DFT results

DFT (PBEsol) predicts that the (111) surface plane of orthorhombic Ti3P (titanium phosphide) (No. 62) has a work function of 3.6 eV.